InNi4Ca2Sb3 [C222], point defect Ba_{Ca}, 1 out of 6
functional: hybrid DFT (HSE06)
remark: doubtful: it includes the strain energy of another functional's geometry
substitution energy: 0.18 eV